Computed values

HfSeS (P3m1) was studied in r²SCAN+rVV10, where its hydrostatic bulk modulus equals 29.0 GPa.